GGA-PBEsol run on SrPdSi3 in I4mm, Sn substituting for Si (5-fold site), 1 in 27 finished: substitutional energy = 0.35 eV
r2SCAN+rVV10 run on TaSn2PtSe8 in P3m1, phosphorus on the selenium site (site 5 of 8), 1/32 substitution finished: substitutional energy = 0.87 eV